DFT results

H-terminated Si(111) (one H per surface Si) after addition of 0.9 HF per nm², recoil ejection of SiF from the surface, whole SiF group kicked along the outward surface normal, 3 Si–Si bonds to the surface, group's Si atom 1.63 Å below the topmost atom, 1.15 nm² cell, 0 K by r2SCAN (remark: this method missed its lab check on differences between elements' cohesive energies) -> frozen-atom removal energy (to take neutral SiF far away with every atom frozen) 6.59 eV